r2SCAN meta-GGA predicts that monoclinic Sr8MgAg2 (C2/m, #12) has an average volume of strontium atoms by Bader partitioning of 33.2 Å³, an average volume of magnesium atoms by Bader partitioning of 82.9 Å³ and an average volume of silver atoms by Bader partitioning of 62.7 Å³. r2SCAN meta-GGA gives beta1-NiZn (P4/mmm, #123) a plasma frequency ωp of 6.34 eV, a root-mean-square Fermi velocity of 6.35 ×10⁵ m/s, an electrical resistivity times electron MFP of 8.31 ×10⁻¹⁶ Ω m², a lowest plasma frequency ωp of 5.47 eV, a maximum plasma frequency of 6.73 eV and a ρλ along the most favorable axis of 7.07 ×10⁻¹⁶ Ω m². r2SCAN meta-GGA gives hexagonal ScTiB4 (P6/mmm, #191) a modulus of the titanium nuclear quadrupole coupling e²Qq/h of 8.60 MHz, a highest ν_NQR(Ti) of 1.84 MHz, an electric field gradient (EFG) Vzz at boron nuclei of 0.41 ×10²¹ V/m², a B-site field-gradient asymmetry parameter of 0.00, a modulus of the boron nuclear quadrupole coupling e²Qq/h of 0.402 MHz and a highest ν_NQR(B) of 0.201 MHz. r2SCAN meta-GGA predicts that orthorhombic BaRu2Xe5F22 (Fmmm, #69) has an energy above the convex hull of 0.0 meV atom⁻¹, a cohesive energy of 2.69 eV per atom, a density ρ of 4.12 g cm⁻³ and a formation energy with SOC of -1.564 eV per atom.